Q: What does DFT-PBE give for the (112̄0) surface of trigonal GaAlAsSb in No. 156 (4.2 Å film)?
A: The ionization energy is 5.35 eV.

Task: estimate the WC result for cubic Si₅Ge₃ in No. 215.
Answer: volume 21.4 Å³ per atom